Computed values

Si3H8 adsorbed on Si-terminated IrSi(011) (axes b < a < c) precovered with 2.5 CH2CHCH2 per nm², 1.57 nm² of surface per periodic cell by rev-vdW-DF2 (remark: it may split as it lands) -> maximum Si–H bond distance in the adsorbate 1.50 Å, intra-adsorbate Si–Si bond length 2.35 Å
SiH3OCH(CH3)2 adsorbed on the (131) surface of C54-phase TiSi2 with mixed Si/Ti termination (lattice parameters a < b < c) by rev-vdW-DF2 (remark: some starts fell apart, so it may be short-lived) -> maximum Si–H bond distance in the adsorbate 1.74 Å